{"compound": "Mo2TaS5Se", "system": "sheet", "method": "DFT-PBEsol", "remark": "doubtful", "vacuum work function [eV]": 5.7}
{"compound": "SnIn₂Te₄", "system": "ultrathin sheet", "method": "DFT-PBEsol", "vacuum work function [eV]": 5.0}
{"compound": "NbMoTe₄", "system": "ultrathin sheet", "method": "optB88-vdW", "vacuum work function [eV]": 5.1}
{"compound": "CoCrS₂Br₂", "system": "ultrathin sheet, +1% in-plane biaxial strain", "method": "DFT-PBE", "vacuum work function [eV]": 5.8}
{"compound": "zirconium pentatelluride", "system": "ultrathin sheet", "method": "DFT-HSE06", "remark": "doubtful: the step to a band edge, which was taken from another method's bands, may not hold here", "vacuum work function [eV]": 4.3}
{"compound": "VHfS2Se2", "system": "sheet, +1% uniaxial strain along a shortest lattice vector", "method": "PW91", "remark": "doubtful", "vacuum work function [eV]": 5.4}
{"compound": "ReMoS₂Se₂", "system": "ultrathin sheet, +0.5% in-plane biaxial strain", "method": "DFT (LDA)", "remark": "doubtful", "vacuum work function [eV]": 4.4}
{"compound": "TaWS₄", "system": "ultrathin sheet", "method": "DFT-r2SCAN", "vacuum work function [eV]": 6.0}